Task: estimate the DFT (r2SCAN) result for tetragonal Nb<sub>4</sub>N<sub>5</sub> (space group I4/m).
Answer: electrical resistivity along the a axis at 300 K 140 uOhm cm and electrical resistivity along the c axis at 300 K 76 uOhm cm

Task: estimate the DFT (r2SCAN) result for tetragonal CaAu<sub>2</sub>Si<sub>2</sub> (space group I4/mmm).
Answer: electrical resistivity along the a axis at 300 K 16 uOhm cm and electrical resistivity along the c axis at 300 K 10 uOhm cm

Task: estimate the DFT (r2SCAN) result for hexagonal Ca<sub>3</sub>AuIn<sub>3</sub>Ge<sub>2</sub> (space group P-62m).
Answer: electrical resistivity along the a axis at 300 K 25 uOhm cm and electrical resistivity along the c axis at 300 K 22 uOhm cm

Task: estimate the DFT (r2SCAN) result for orthorhombic TaW (space group Imma).
Answer: electrical resistivity along the a axis at 300 K 7.0 uOhm cm, 300 K resistivity in the b direction 7.8 uOhm cm and electrical resistivity along the c axis at 300 K 11 uOhm cm